Computed values

* (0001) β-Si3N4 bearing 6.0 Si-H bonds and 6.0 NH groups per nm², etch step (*N)2(*NH)SiH + HF(g) + NH3(g) → (*N)2SiHF···*NH2 + NH3(g) (HF adding across the Si-N back bond (to *NH), with NH3 as the proton's relay), 1.50 nm² cell: transition-state theory on r2SCAN+rVV10 (remark: this method missed its lab check on barriers; the products lie above the transition state) log10 of the forward rate constant (s⁻¹) at 25 °C, starting from the adsorbed reactant -6.7, log10 of the forward rate constant (s⁻¹) at 250 °C, starting from the adsorbed reactant 0.9, log10 of the forward rate constant (s⁻¹) at 600 °C, starting from the adsorbed reactant 4.9
* hydroxylated (0001) surface of α-quartz SiO2 with 9.7 geminal Si-OH groups per nm², etch step (*O)SiCl3 + HCl(g) + H2O(g) → *OH + H2O(g) + SiCl4(g) (HCl breaking the last Si-O back bond, with H2O as the proton's relay; once the site has reacted with 1 HCl), 1.44 nm² cell: transition-state theory on HSE06-D3(BJ)//r2SCAN+rVV10 (remark: r2SCAN+rVV10 missed its lab check on barriers; a higher saddle may lie on the way; a proton is already shared or passed in the adsorbed state) log10 of the forward rate constant (s⁻¹) at 250 °C, starting from the adsorbed reactant 1.1, log10 of the forward rate constant (s⁻¹) at 600 °C, starting from the adsorbed reactant 6.4